formula	symmetry	system	functional	remark	result
CaPd2Al3	P6/mmm, No. 191	r2SCAN structure	HSE06 hybrid DFT	-	ρλ along the a axis at constant λ 22.3 ×10⁻¹⁶ Ω m²; ρ₀λ product along c (constant mean free path approximation) 13.6 ×10⁻¹⁶ Ω m²; ρλ product (constant mean free path, from the direction-averaged conductivity) 18.4 ×10⁻¹⁶ Ω m²
low-density amorphous InGaZnO4 (5.24 g/cm³)	-	O atom (bonded to 1 In and 2 Ga; 3.31 Å from the defect) at an O vacancy holding two H (charge 0; as two H on metals; the missing O was bonded to 2 Ga and 1 Zn; nearest metals Ga at 1.9 Å, Zn at 2.1 Å, Ga at 2.2 Å, In at 3.4 Å and Ga at 3.7 Å)	HSE06 on r²SCAN geometries	such values missed their lab check; a learned potential made the glass	¹⁷O quadrupole coupling C_Q (eQV_zz/h) 6.07 MHz
amorphous silicon nitride with excess silicon and 13 at.% incorporated H (SiN:H, simulated as Si52N56H16)	-	reaction Si-N + HF → Si-F + H-N of one molecule with one Si-N bond, at one 1.75 Å bond picked for a low transition state, with the attacked Si bonded to 3 N and 1 Si, and the leaving N to 3 Si at angles of 113° and 116° to the bond, before the molecule comes	r²SCAN+rVV10	the glass is a bond-switching model	partial charge of the attacked silicon from Bader analysis 2.25 e; leaving N Bader charge -2.31 e
the reaction CH3C(C)CH* + O* → CH2C(C)CH* + OH* on Ru(10-15)	-	-	non-spin-polarized r²SCAN+rVV10//rev-vdW-DF2	the same calculation in rev-vdW-DF2 missed its lab check; these minima needn't be the lowest	ΔE‡_fwd relative to the local minimum adjoining the TS on the reactant side 1.044 eV; activation energy for the back reaction from the local minimum just after the saddle point 0.406 eV
gas-phase ion-pair formation e⁻ + BCl(NMe3) → BCl⁻ + NMe3⁺ + e⁻	-	-	B2GP-PLYP-D3(BJ)//ωB97X-D3(BJ)	not checked against measurements	minimum energy thermochemically required for the reaction at 0 K 8.32 eV
NiAl(110) surface carrying 1.1 adsorbed iodine atoms per nm², with no adsorbates beforehand	-	reaction 1/2 I2(g) → I(surface), 0.92 nm² cell	r²SCAN+rVV10	this method missed its lab check	integral reaction energy at this coverage, averaged from zero coverage -1.81 eV
C	Fd-3m, No. 227	Re at a substitutional site, charge -1, no free-carrier scattering, 1e20 defects/cm³	PBEsol (partly with r²SCAN force constants) + T-matrix and Boltzmann transport	the same calculation in r2SCAN missed its lab check on dopants that give free carriers; from a small supercell, whose images affect the defect strongly	reduction in lattice thermal conductivity at room temperature 81 %; additional thermal resistivity at room temperature 1.8 m K/kW
(312) twin boundary in θ-CuAl2	-	-	r²SCAN + Landauer transport	this method missed its lab check on pure metals' clean boundaries; may include another fault beside the boundary	areal resistance 0.769 fΩ m²; average electron reflection coefficient 42.5 %; conductance per area from the Landauer formula 0.5518 ×10¹⁵ S/m²
wurtzite AlN co-doped with Mg (8.33% of cation sites) and Zr (8.33% of cation sites)	-	(0001) film at -1% biaxial strain, one quasi-random Al40Mg4Zr4N48 cell, single domain	r2SCAN meta-GGA	not checked against measurements	elastic stiffness constant C11 367 GPa; elastic stiffness constant C12 151 GPa; elastic stiffness constant C13 115 GPa; elastic stiffness constant C33 331 GPa; elastic stiffness constant C44 103 GPa
amorphous In-Ga-Zn-O (In:Ga:Zn = 2:2:1)	-	O atom (bonded to 2 In, 1 Ga and 1 Zn; 3.78 Å from the defect) at interstitial H (charge -1; as a hydroxyl; nearest metals Zn at 2.3 Å, Ga at 2.4 Å, Ga at 2.4 Å, In at 2.8 Å and In at 2.9 Å)	HSE06 on r²SCAN geometries	such values missed their lab check; a learned potential made the glass; it may ionize in a larger cell; metals trap two of the electrons, and in HSE06 such forms are almost never as stable as charge +1	¹⁷O quadrupole coupling C_Q (eQV_zz/h) -2.51 MHz
hydrolysis in aqueous acid (H3O⁺) of the silicon–oxygen bond of Si(OH)3-OPO(OH)2 (a cluster representing phosphorus-doped silica glass)	-	3 further explicit waters, etchant at 1 mol/L, associative path	ωB97M-V/C-PCM//B3LYP-D4	this method missed its lab check; probably too high, as the hydronium must stay beside the bond	G(reactant complex) − G(separated reactants) at 25 °C 12.7 kJ mol⁻¹; Gibbs free energy at 25 °C of adduct intermediate Int1 referenced to the infinitely separated reactants 47.8 kJ mol⁻¹; Gibbs free energy change from the separated reactants to the second intermediate, an adduct, at 25 °C 62.6 kJ mol⁻¹; Gibbs energy ΔG of the post-reactive complex relative to the reactants at infinite separation (25 °C) 14.7 kJ mol⁻¹
rearranged configuration of F-bearing a-SiO2 after HF adsorption at 5.5 molecules/nm²	-	removal of one surface atom as H2O(g), 1.45 nm² cell	RPBE//r²SCAN+rVV10	not checked against measurements; a rebuilt layer, which a real surface needn't reach; an upper bound; one patch of a glass that a learned potential made	removal energy at the easiest site found, with any ligands taken from the surface 0.35 eV
glassy HfSiO4	-	reaction Hf-O + NH3 → Hf-NH2 + H-O of one molecule with one Hf-O bond, at one 1.93 Å bond picked for a low transition state, with the attacked Hf bonded to 6 O, and the leaving O to 2 Hf at an angle of 144° to the bond, with the molecule beside it, before it reacts	r²SCAN+rVV10	a learned potential made the glass; other bonds change too	partial charge of the attacked hafnium from Bader analysis 2.56 e; leaving O Bader charge -1.25 e; net Bader charge on the reacting molecule's N -1.36 e; atoms-in-molecules (AIM) net charge of the transferred hydrogen 0.50 e
the reaction Ir(MeCp)(chd)* → Ir(cyclo[C(CH2)CHCHCHCH])(chd)* + H* on Ir(111) precovered with 5.0 O per nm²	-	1.61 nm² cell, chd: 1,3-cyclohexadiene	r²SCAN+rVV10//rev-vdW-DF2	the same calculation in rev-vdW-DF2 missed its lab check on clean surfaces' barriers	energy barrier for the surface reaction from the adsorbed initial state 0.70 eV; E_TS(covered) − E_TS(clean), both relative to the gas phase -0.08 eV
amorphous In-Ga-Zn-O (In:Ga:Zn = 4:2:3)	-	In atom (bonded to 6 O at 2.13 to 2.38 Å), defect-free, quenched sample 4	r2SCAN meta-GGA	such values missed their lab check, which had only other elements; a learned potential made the glass	¹¹⁵In NMR quadrupolar coupling parameter C_Q 234 MHz; electric field gradient asymmetry parameter 0.59
monoclinic ZrO2	P21/c	vacancy of O, on the O site with 3 Zr neighbours at a mean 2.09 Å, net spin 0 μB at charge +2 and 1 μB at charge +1	HISS	-	ΔQ (+2/+1) 2.63 amu^½ Å; peak atomic displacement for the +2/+1 charge-state pair 0.21 Å
perovskite YScO3	-	stress-free, space group Pnma, pseudocubic axes a ≤ b ≤ c, single domain at 0 K and fixed strain	DFT-LDA	-	static κ along the a axis 22.6; total (electronic + ionic) dielectric constant along b 22.6; c-axis static dielectric constant 30.8
fivefold-coordinated site on the α-AlF3 (01-12) surface	-	ligand transfer F* + SiCl2(CH3)2 → Cl* + SiFCl(CH3)2, which hands Cl to a top Al atom (originally bonded to 5 F), 1.92 nm² cell	r²SCAN+rVV10	not checked against measurements	ΔE_ads before reaction (negative if bound) -1.02 eV; ΔE_rxn (separated reactants → adsorbed products, before desorption) -1.20 eV
wurtzite-structure ZnO with 50% of its cation sites occupied by Mg	-	(0001) film at -3% biaxial strain, one quasi-random Zn24Mg24O48 cell	r²SCAN+rVV10	-	mean Z* of Zn normal to the c axis 1.93 e; mean Z*_zz of Zn (z ∥ c) 2.05 e; mean Z* of Mg normal to the c axis 1.87 e; mean Z*_zz of Mg (z ∥ c) 1.92 e; mean Z* of O normal to the c axis -1.90 e; mean Z*_zz of O (z ∥ c) -1.98 e
alpha-GeTe	-	Sc on the Ge site	HSE06 hybrid DFT	-	minimum Sc–Te interatomic distance in charge state +1 2.92 Å; magnitude of the Sc displacement from its lattice site for defect charge +1 0.35 Å
Sc-substituted polar orthorhombic Hf0.5Zr0.5O2 with Sc on 6.25% of cation sites and 1.56% of the O sites vacant to compensate it	-	(111) film at -3% biaxial strain, one quasi-random Hf15Zr15Sc2O63 cell, single domain, axis 1 the long one and 3 along the polarization as counted from fluorite	r²SCAN+rVV10	not checked against measurements	elastic stiffness constant C44 88 GPa; elastic stiffness constant C55 95 GPa; elastic stiffness constant C66 130 GPa
wurtzite-structure GaN with 25% of its cation sites occupied by Sc	-	stress-free, one quasi-random Ga36Sc12N48 cell	HSE06 hybrid DFT	-	lattice constant a 3.273 Å; unit-cell parameter c 5.200 Å
intact Ga–O bond near the amorphous Al2O3/amorphous InGa3Zn2O8 interface	-	1.3 Å into the amorphous Al2O3 from interface 1, total charge 0, reaction: among the atoms of Ga-O + H2, a step that breaks H-H and forms O-H and Al-H	HSE06 hybrid DFT	one path at one site in one model; not checked against measurements	E_IS relative to neutral site + H2(g) 1.03 eV; E_FS relative to neutral site + H2(g) 1.93 eV
amorphous In-Ga-Zn oxide (In:Ga:Zn = 3:1:2)	-	O atom (neighbours Zn at 1.96 Å (which has 4 O), In at 2.07 Å (5 O), In at 2.34 Å (6 O)), defect-free, quenched sample 3, 1 eV broadening, energy scale calibrated to ZnO's measured peak	r²SCAN with half a core hole	such values missed their lab check; a learned potential made the glass	photon energy at which the O K-edge absorption cross section first reaches 0.25 Mb 530.55 eV; O K-edge XAS centroid (528–548 eV) 538.16 eV; O K-edge XAS peak position (1st of 3 peaks) 532.7 eV; O K-edge absorption peak energy (2nd of 3 peaks) 536.9 eV; oxygen K-edge NEXAFS peak position (3rd peak out of 3) 543.0 eV
the gas-phase dissociative ionization e⁻ + CF3CH2CHF2 → CHF2CH2 + CF3⁺ + 2 e⁻	-	parent molecule: 1,1,1,3,3-pentafluoropropane	r²SCAN-D4//ωB97X-D3(BJ)	-	minimum energy thermochemically required for the reaction at 0 K 12.99 eV
dissociation of CH3CH2CH* into CH3CH2C* and H* on N-terminated ε-TaN(10-11)	-	-	rev-vdW-DF2	-	C-H bond length in the transition state (breaking bond) 1.60 Å; transition-state imaginary-mode wavenumber with immobile slab atoms, sign dropped 777 cm^-1; Bader charge on the adsorbate in the transition state (net) -1.13 e; ZPE difference between transition state and initial state -0.11 eV
aqueous conversion of [Cu(NH3)2(OH)(H2O)2]⁺ (square pyramidal, doublet) to [Cu(NH3)2(OH)(H2O)]⁺ (square planar, doublet)	-	balanced by liquid water	PBE0-D3(BJ)/SMD//B3LYP-D4 with no outer waters	not checked against measurements	ΔG⦵ at 25 °C -3.8 kJ mol⁻¹
amorphous ternary oxide containing indium and zinc in a mole ratio of 1 to 1	-	Zn atom (bonded to 4 O; 3.92 Å from the defect) at interstitial H (charge -1; as H on metal; nearest metals Zn at 1.7 Å, Zn at 1.8 Å, In at 2.8 Å, Zn at 2.9 Å and Zn at 3.1 Å)	HSE06 on r²SCAN geometries	such values missed their lab check; a learned potential made the glass; usually not the lowest form at this charge	⁶⁷Zn quadrupole coupling C_Q (eQV_zz/h) 25.6 MHz
AlN	-	H interstitial defect, charge +1, no free-carrier scattering, 1e20 defects/cm³, averaged over directions	HSE06 (partly with r²SCAN force constants) + T-matrix and Boltzmann transport	the same calculation in r2SCAN missed its lab check on dopants that give free carriers; the defect's scattering is probably a little low; rough, as an atom is too loosely held to be harmonic	phonon thermal conductivity k_ph at room temperature for a Casimir length of 20 nm 27.8 W/(m·K); phonon thermal conductivity k_ph at room temperature for a Casimir length of 100 nm 56.8 W/(m·K); phonon thermal conductivity k_ph at room temperature for a Casimir length of 1000 nm 89.1 W/(m·K)
splitting of the silicon–hydrogen bond of SiH(GeH3)2–H (a cluster mimicking SiGe) by HF dissolved in water	-	3 further explicit waters, etchant at 1 mol/L, associative path	ωB97M-V/SMD//B3LYP-D4	this method missed its lab check	G(reactant complex) − G(separated reactants) at 25 °C 28.5 kJ mol⁻¹; free energy ΔG of the reaction intermediate referenced to infinitely separated reactants (adduct, 25 °C) 75.4 kJ mol⁻¹; relative Gibbs energy of TS2 (Si-H cleavage and H transfer, 25 °C, separated reactants = 0) 86.8 kJ mol⁻¹; Gibbs energy ΔG of the post-reactive complex relative to the reactants at infinite separation (25 °C) -36.2 kJ mol⁻¹
RhSi	Pnma, No. 62	one O atom captured by the Si monovacancy, O next to 2 Si and 1 Rh	r2SCAN meta-GGA	-	minimum O-Si distance 1.80 Å; minimum O-Rh distance 2.15 Å; d(O–V_Si) with the vacancy at the nearest ideal Si site 0.99 Å
RhAl	Pm-3m, No. 221	freestanding 1.8 nm thick membrane with (111) surface orientation, made, 21 atomic layers, both faces Al-terminated, 300 K, current along [1-21]	PBEsol on rescaled r²SCAN geometries	not checked against measurements	Sharvin conductance per width G_Sh/W at a Fermi-level offset of -0.2 eV 10.0 G₀/nm; Sharvin conductance per width G_Sh/W at a Fermi-level offset of -0.1 eV 10.5 G₀/nm; Sharvin conductance per width G_Sh/W at a Fermi-level offset of +0.1 eV 10.4 G₀/nm; Sharvin conductance per width G_Sh/W at a Fermi-level offset of +0.2 eV 9.21 G₀/nm